First-principles data

When the (130) surface of Sc4TeS2 (space group Cmcm) is calculated with r²SCAN+rVV10, the work function is 3.11 eV.
When Ba5Ag6 (space group Cmmm) is calculated with r2SCAN, the net moment is 0.00 μB per atom.